Formula, Symmetry, System, Functional, Remark, Result
Ba2Na2Te2Se, C2/m, -, HSE, -, calculated smallest direct gap 2.719 eV
TiNb3C3, R3m, -, GGA-PBEsol, -, density of states within about 0.2 eV of the Fermi level 0.513 states/eV per atom
CdZnO2, P3m1, -0.5% uniaxial strain along [1-100], r²SCAN, -, mean transverse strain 0.186 %
Mg3Pd4Hg2, P-3m1, -, HSE, -, formation energy -0.62 eV/atom
Ti2MnAu9, P4/mmm, -, GGA-PBEsol, doubtful, magnetic moment 0.63 μB/atom
Cd5OTe4, I-4m2, -, MACE-MPA-0 (machine-learned potential), -, formation energy -0.54 eV/atom
Ti4CoCu, P4/mmm, "biaxial ε_∥ = -0.5%, (110) plane", SCAN+rVV10, -, density of states within about 0.2 eV of the Fermi level 0.578 states/eV per atom; spin polarisation near the Fermi level -1.15 %; largest spin moment on one atom 1.128 μB
BeSc2SiN4, I-42m, in the BeAl2SiN4 lattice, DFT-LDA, -, calculated smallest direct gap 2.102 eV